Simulation summary

- Li5NbO5 [C2/m]: PBEsol a-axis lattice constant 9.641 Å, lattice constant b 4.007 Å, c 5.773 Å, mass density 3.264 g/cm3, mean nearest-neighbour (NN) spacing 1.954 Å, angle β between the conventional lattice vectors a and c 108.7 °
- AlNiReLu [F$\bar{4}$3m], +3.6% isotropic strain within the (001) plane: r2SCAN mean density of states in a window of roughly ±0.2 eV centred on E$_{F}$ 0.790 states/eV per atom
- GdAlO3 [R-3c]: PBEsol net magnetic moment μ 1.4 μB per atom
- Zr$_{3}$CN$_{2}$ [I4/mmm]: LDA (remark: doubtful: it includes the strain energy of another functional's geometry) formation enthalpy -2.0 eV/atom
- delafossite InCuO$_{2}$, biaxially strained by +2.25% in the (11$\bar{2}$0) plane, cell otherwise fixed: HSEsol calculated band gap 1.4 eV
- DyPbSrSbO$_{6}$ [F$\bar{4}$3m]: PBE net magnetic moment μ 0.5 μB per atom
- InCuAgNi [Pmmm]: PBEsol average volume per atom 15 Å3/atom
- ordered Ta$_{0.5}$Nb$_{0.5}$As$_{0.5}$P$_{0.5}$ [Pmm2], -1.5% isotropic strain within the (001) plane: r2SCAN average volume per atom 16 Å3/atom
- ordered In$_{0.5}$Ga$_{0.5}$N [P6$_{3}$mc], under 6 GPa: PBEsol a-axis lattice constant 3.251 Å, c 10.56 Å, mass density 7.303 g/cm3, mean nearest-neighbour (NN) spacing 1.959 Å, min. Ga–1NN distance 1.864 Å, distance from Ga to its farthest first-shell neighbor 2.024 Å
- AgCuAl2 [P-6m2]: LDA average volume per atom 14 Å3/atom
- Al$_{5}$In$_{2}$As$_{7}$ [I$\bar{4}$m2], -1.5% isotropic strain within the (110) plane: PET-MAD-S 1.6 (machine-learned potential) energy relative to the unstrained structure 3.510 meV/atom, avg. in-plane stress (+ = tension) -1.517 GPa
- zinc blende GaN: PBE mass density 5.907 g/cm3, mean nearest-neighbour (NN) spacing 1.970 Å, a-axis lattice constant 4.549 Å, d$_{min}$(Ga–any atom) 1.970 Å; vs measured: density 6.095 g/cm³ (zincblende), a = 4.52 Å (cubic, 300 K)